Computed values

crystal	case	theory	remark	¹⁷⁷Hf isotropic hyperfine parameter a_iso [MHz]	dipolar ¹⁷⁷Hf hyperfine coupling constant T (A∥ = a_iso + 2T) [MHz]
monoclinic HfO2	defect pair of a niobium-for-hafnium substitution and a fluorine-for-oxygen substitution (NbHf–FO), charge 0, spin 1, on the O site with 3 Hf at a mean 2.08 Å, about C1 symmetry, nucleus: Hf with 7 O at 2.05 to 2.26 Å, 3.35 Å from the atom with the most spin	r²SCAN on HSE06 geometries	hardly checked against measurements for such a metal; the isotropic part lacks core polarization	7.29	-0.20